With r²SCAN, we obtain for the (201) face of Ta2Mo2C3 (C2/m) (Mo termination above C) a surface energy γ of 2.12 J m⁻².
With r²SCAN, we obtain for the (100) face of GdNi4P2 (P42/mnm) (Gd termination above Ni) a work function of 3.06 eV.
With r²SCAN+U, we obtain for SrNi(CO3)2 (R-3) an atomic volume of 11.4 Å3/atom.
With r²SCAN, we obtain for a neutral aluminum-site vacancy in HfNiAl (P-62m) (Al-rich chemical potentials) (remark: ends as Ni on Al's site beside a vacancy of Ni) an unrelaxed defect formation energy of 3.37 eV and a change in total magnetic moment of 0.0 μB.
Calculations on the (010) surface of Ag2HgSnS4 (Pmn21) (ending in Ag2S2 over S) with r²SCAN+rVV10 yield a mean in-plane tensile surface stress of 0.1 N/m.
Calculations on substitutional beryllium on the boron site in LuBi(BO3)2 (R-3) (under the most favorable growth conditions for the defect) with r²SCAN with HSE06 band edges yield a formation energy E_f of the defect with charge -1 for a Fermi level at the top of the valence band of 2.69 eV.
With r²SCAN+rVV10 with HSE06 band edges, we obtain for H vacancy in C15H10Cl2O (P-1) (site 2i at 0.39 0.85 0.26) (remark: further charges may be stable) a (0/+) level relative to the valence band maximum of 0.79 eV and a (0/+) level's depth below the conduction band minimum of 2.16 eV.
Calculations on the (010) face of Sc6Se2S (P21/c) (Sc termination above Sc and Se) with r²SCAN yield a surface energy γ of 1.32 J m⁻².
With HSE, we obtain for a fluorine interstitial in cuspidine (Ca4Si2O7F2) a (−/+) level relative to the valence band maximum of 1.64 eV and a (−/+) level's depth below the conduction band minimum of 4.81 eV.
With HSE, we obtain for substitutional antimony on the selenium site in InGeSe (R-3m) a (−/0) level relative to the valence band maximum of 0.02 eV and a (−/0) level's depth below the conduction band minimum of 0.72 eV.
Calculations on a cadmium-site vacancy in Cd4TeSe2S (I-42m) with r²SCAN+rVV10 with HSE06 band edges yield a number of singly occupied orbitals in the +2 charge state of 0.00, a number of singly occupied orbitals in the 0 charge state of 0.00, a number of singly occupied orbitals in the -1 charge state of 1 and a number of singly occupied orbitals in the -2 charge state of 0.00.
With r²SCAN+U+rVV10, we obtain for the (111) face of Cs3TiCl6 (C2/c) (Cs termination above Cs and Cl) an E − E_VBM of occupied surface states of 0.13 eV and a mean in-plane tensile surface stress of 0.1 N/m.